−3%-strained Si(111) with a mixed 2:1 H/F termination
functional: PBEsol
remark: counted from the hydrogen-terminated face
induced surface stress Δσs: -0.0386 N/m